DFT results

Si7Ge2Sn5 (space group Cm, No. 8), neutral silicon-site vacancy (site 1 of 7), 42-atom cell / r²SCAN (remark: doubtful) / net magnetic moment of the simulation cell (spin only): 0.488 μB / largest local magnetic moment (spin contribution): 0.070 μB
HfTa4VC4 (space group P2/m, No. 10), neutral carbon-site vacancy (next to 2 Hf, 3 Ta and 1 V), 30-atom cell / GGA-PBEsol (remark: doubtful: it relaxed to a cell whose proportions differ from the given one's by over 8%) / electronic density of states near the Fermi level (within about 0.4 eV): 0.398 states/eV per atom
CoPtSi (space group P4/nmm, No. 129) / SOGGA11 / atomic volume: 13.0 Å³ per atom
HgGa2Se2 (space group C2/m, No. 12) / GGA-PBEsol / lattice parameter a: 6.467 angstrom / lattice constant b: 3.735 angstrom / c-axis lattice parameter: 11.11 angstrom / mass per unit volume: 6.284 g cm⁻³ / ⟨dNN⟩: 2.700 angstrom / cell angle beta (conventional cell): 101.3 deg
La2AuZn4Al3 (space group P-4m2, No. 115), neutral lanthanum-on-aluminum antisite (4-fold site), 30-atom cell, from the pure elements / GGA-PBEsol / formation energy E_f: 0.94 eV
Ag3Al (space group P-6m2, No. 187), (11-20) facet, 7.2 Å film / AM05 (remark: doubtful: it includes the strain energy of another functional's geometry) / γ_surf: 1.29 J/m2
Pd2TeSe6 (space group P-31m, No. 162) / PET-MAD-S 1.6 (machine-learned potential) / ΔEf: -0.16 eV/atom
ordered BaGa0.5Al0.5 (space group R3m, No. 160), neutral gallium-site vacancy, 28-atom cell / optB88-vdW / electronic density of states near the Fermi level (within about 0.4 eV): 0.914 states/eV per atom
Ni3RuCo4Si3Ge (space group Pm, No. 6) / GGA-PBEsol / computed VBM–CBM gap: 0.00 eV
SrZnGa2 (space group Cmcm), (001) surface, 10.1 Å film / HSE / work function: 4.01 eV
Y4ZnGa3 (space group Imm2, No. 44), (100) facet, 7.9 Å film / r²SCAN / ⟨dNN⟩: 2.790 angstrom / slab thickness d between the centres of the outermost atoms: 6.289 angstrom / minimum distance between any two atoms: 2.552 angstrom
W7Co6 (space group R-3m, No. 166), (10-11) facet, 4.1 Å film / GGA-PBEsol / electronic density of states near the Fermi level (within about 0.2 eV): 1.507 states/eV per atom
Hf2Pd9Sn (space group P4/mmm, No. 123), tantalum incorporated on the hafnium sublattice, 1 in 4 / PET-OMat-S (machine-learned potential) / substitution energy: 1.76 eV
pyrite-type lithium superoxide, (001) facet, 12.0 Å film / r²SCAN+D4 / computed VBM–CBM gap: 0.00 eV
InAu2SnBi (space group C2/m, No. 12) / r²SCAN / atomic volume: 25.3 Å³ per atom
SrLaTeSe (space group R3m, No. 160), (11-20) facet, 11.0 Å film / r²SCAN / ⟨dNN⟩: 3.055 angstrom / slab thickness d between the centres of the outermost atoms: 9.257 angstrom / minimum distance between any two atoms: 2.924 angstrom